Crystal & Symmetry & Case & Theory & Result \\
\hline
trigonal In4N3P & P3m1, no. 156 & cadmium on the indium site (Cd(In)) (site 2 of 4), 1 out of 16 & r²SCAN & density of states within about 0.4 eV of the Fermi energy 0.078 states/eV per atom \\
Ca4AgCuN2 & Amm2 & - & vdW-DF-C09 & calculated band gap 0.00 eV \\
rhombohedral Sc4Rh2CoZn & R-3m, no. 166 & copper on the rhodium site (Cu(Rh)), 1 out of 8 & GGA-PBEsol & substitutional energy 1.29 eV \\
triclinic SnGeSSe3 & P-1, no. 2 & tellurium on the selenium site (Te(Se)) (site 1 of 3), 1 out of 12 & SevenNet-0+D3(BJ) (machine-learned potential) & substitutional energy 0.18 eV \\